DFT results

1. SrMgPd, film with its surfaces parallel to the (100) planes, roughly 8 Å in thickness, outermost Pd sites occupied by Ni: GGA-PBEsol WF 3.5 eV
2. Nb8Ru (I4/mmm, no. 139): HSE theoretical band-gap energy 0.0 eV
3. HfNb2VN4 (P3m1, no. 156), neutral nitrogen vacancy defect (Va(N)) (next to 3 Hf, 1 N and 3 V), 32-atom cell, μi = μi(pure element): r²SCAN (remark: doubtful) formation energy E_f 2.8 eV
4. PtB, (11-20) film, about 9 Å thick, with Ni for the outermost Pt: vdW-DF2 theoretical band-gap energy 0.0 eV
5. Hf2Mn3Ga (P6_3/mmc, no. 194), (10-10)-oriented surface, t_film = 12.7 Å: HSE theoretical band-gap energy 0.0 eV
6. La3Y2GaSe4 (Cm, no. 8): PET-OMAD-S (machine-learned potential) bulk modulus 63 GPa
7. Cu2Ga2Te3S (C2, no. 5): mBJ hole effective mass (harmonic mean over directions) 0.346 m0
8. LiUFe4P4 (Cmmm), S substituting for P (site 1 of 2), 25% S: GGA-PBEsol density of states N(E) averaged over approximately EF ± 0.4 eV 0.945 states/eV per atom